Calculated properties

compound	space group	system	theory	result
trigonal AlGa3Se3S	#156	biaxially strained by -0.75% in the (0001) plane	rSCAN	theoretical minimum vertical band gap 1.956 eV
monoclinic C22H17N	#5	pressure: 4 GPa	HSE06+D3	theoretical minimum vertical band gap 3.572 eV
monoclinic C3H5ClN2O	#14	-	PBE0	theoretical minimum vertical band gap 6.695 eV
Rb2NiBrCl2I	Amm2	-	revTPSS	theoretical minimum vertical band gap 0.659 eV
monoclinic C3H6CrN2O6	#11	biaxially strained by -1.5% in the (001) plane	PBEsol0	theoretical minimum vertical band gap 3.621 eV
monoclinic ZnCd2S3	#9	-	r2SCAN0	theoretical minimum vertical band gap 3.464 eV
CaSnO3	P4/mbm	on the lattice of CaZrO3	TASK	theoretical minimum vertical band gap 3.580 eV
monoclinic MoMgPb2O6	#12	-	PBE0	theoretical minimum vertical band gap 3.719 eV; median optical transition energy 7.108 eV
monoclinic CuLiRbAs	#11	biaxially strained by +1% in the (001) plane	DSH	theoretical minimum vertical band gap 2.149 eV
Ca3WO6	P21/c	-	HSE	theoretical minimum vertical band gap 4.947 eV
monoclinic C28H16N2	#15	-	non-SCC DFTB+LJ (tight binding)	theoretical minimum vertical band gap 1.888 eV
tetragonal CdRbCl2Br	#123	uniaxial [001] strain of +1%	HSE	theoretical minimum vertical band gap 3.214 eV; hole eff. mass (directional harmonic avg.) 0.563 m₀; total energy per atom referenced to zero strain 0.327 meV atom⁻¹; uniaxial stress (tension positive) 0.421 GPa
YAuOS	Cmme	-	evGW0@PBEsol	theoretical minimum vertical band gap 0.658 eV
monoclinic C2H4N2Te2	#14	-	HSE06+D3(BJ)	theoretical minimum vertical band gap 1.839 eV
YAgSe2	C2/m	+3% biaxial strain in the (100) plane	HSE	theoretical minimum vertical band gap 2.774 eV
W3SSe5	Cm	-	HSE06+D3(BJ)	theoretical minimum vertical band gap 2.074 eV